compound & system & functional & remark & ⁶⁷Zn quadrupolar coupling constant C_Q [MHz] \\
\hline
amorphous InGaZnO4 of low density (5.24 g/cm³) & Zn atom (bonded to 4 O; 3.39 Å from the defect) at an O vacancy holding one H (charge +1; as H on metal; the missing O was bonded to 1 Ga and 2 Zn; nearest metals Ga at 1.6 Å, Zn at 2.0 Å, Zn at 2.1 Å, Zn at 3.4 Å and Ga at 3.6 Å) & LAK on r2SCAN geometries & such values missed their lab check; a learned potential made the glass & -17.9 \\